Calculations on zinc-blende CdS(110) surface [F-43m] (16.5 Å slab) with HSEsol yield a calculated minimum direct band gap of 2.240 eV. In the lab, bulk CdS (cubic, F-43m) shows a band gap of 2.5 eV (298 K).
With r2SCAN, we obtain for 4H-ZnS(10-10) surface [P63mc] (6.7 Å slab) a calculated minimum direct band gap of 2.604 eV. Experiment gives bulk ZnS (4H, P63mc) a band gap of 3.85 eV.